Calculated properties

bare Ru(0001), reaction Ru(EtCp)(dmpd) → C14H19Ru* + H* (by C-H scission; Ru(EtCp)(dmpd) = (2,4-dimethylpentadienyl)(ethylcyclopentadienyl)ruthenium) at a full inhibitor layer of pyridine (bound by pyridine → pyridine*; 2.5 per nm²), less one molecule per cell,, 1.57 nm² cell / r²SCAN+rVV10 (remark: an unconfirmed saddle) / Bader charge of the reacting Ru atom at the transition state: 0.06 e / Bader charge of the reacting C atom at the transition state: -0.12 e / Bader charge of the reacting H atom at the transition state: 0.00 e